Computed values

According to r2SCAN, YPd5Ga2 (space group Immm, orthorhombic) has a real part of the dielectric constant at a wavelength of 633 nm of -5.5 and an imaginary permittivity ε″ at 633 nm of 23. At the r2SCAN level, Na3Y2ScS6 (space group C2/m, monoclinic) shows an electric field gradient (EFG) V_zz at yttrium nuclei of 1.79 ×10²¹ V/m², an asymmetry parameter of the electric field gradient at Y of 0.08, an electric field gradient (EFG) V_zz at scandium nuclei of -0.184 ×10²¹ V/m², an asymmetry parameter of the electric field gradient at Sc of 0.66, a magnitude of the Sc quadrupole coupling constant of 0.977 MHz and a frequency of the uppermost Sc NQR line of 0.200 MHz. At the r2SCAN level, Ti5Ta5Ge6 (space group Amm2, orthorhombic) shows an ε_2 at 0.5 eV excluding the intraband (Drude) term of 68, an ε_2 at 0.75 eV excluding the intraband (Drude) term of 40, an ε_2 at 1 eV excluding the intraband (Drude) term of 29, an ε_2 at 1.25 eV excluding the intraband (Drude) term of 26, an ε_2 at 1.5 eV excluding the intraband (Drude) term of 23 and an ε_2 at 2 eV excluding the intraband (Drude) term of 23. At the r2SCAN shifted to the HSE06 gap level, RbAg2F3 (space group Pmmn) shows a calculated onset–gap separation (E_onset − E_gap) of 1.38 eV, a lowest photon energy with direct absorption coefficient α_dir ≥ 10 μm⁻¹ of 4.25 eV, an α_direct at λ = 589 nm of 0.00 per μm and an ideal solar cell efficiency for a 0.5 μm thick absorber with direct absorption only of 0.9 %. At the r2SCAN+rVV10 level, Sr2MnZrSe5 (space group Cmc21) shows a maximum integrated spin magnetization within an atomic sphere of 4.11 Bohr magnetons and a relative energy of the lowest-lying non-altermagnetic spin structure (lowest altermagnet taken as zero) of -40 meV per magnetic atom. At the r2SCAN+U level, LiHf2VF11 (space group C2/m) shows a closest Li–F contact distance of 1.91 Å, a closest Hf–F contact distance of 1.97 Å and a closest V–F contact distance of 2.06 Å. According to HSE06, CsPuTe2 (space group R-3m, rhombohedral) has a calculated direct band gap of 1.95 eV. As measured, CuGaTe2 (phase not stated) has a band gap of 1.23 eV (298 K, direct). According to HSE06, CuGaTe2 (space group R3m, rhombohedral) has a calculated band gap in the presence of spin-orbit coupling of 0.00 eV. At the r2SCAN+U+rVV10 level, PbMnIn2I6 (space group R3, rhombohedral) shows an energy above the convex hull of 75 meV per atom, a mass per unit volume of 5.12 g cm⁻³ and a SOC-corrected formation energy of -0.570 eV/atom. At the r2SCAN level, RbKCdPb (space group Ama2) shows an atomic volume of 41.0 Å³ per atom. At the r2SCAN level, Ag2BiSbSe4 (space group Imma) shows an energy offset between the first and second valence bands of 0.00 eV. At the r2SCAN level, ScTi (space group Pbcm, orthorhombic) shows a closest Ti–Ti contact distance of 2.77 Å and a closest Sc–Ti contact distance of 2.88 Å.